Calculated properties

With SevenNet-l3i5 (machine-learned potential), we obtain for MgGe<sub>2</sub>TeO<sub>6</sub> [No. 225] a formation energy of -1.10 eV per atom. When MgS (Fm-3m) is measured, the formation enthalpy is -348 kJ/mol (niningerite, 298.15 K). Calculations on rock-salt MgS [No. 225] with rVV10 (remark: doubtful: it includes the strain energy of another functional's geometry) yield a formation energy of -1.60 eV per atom.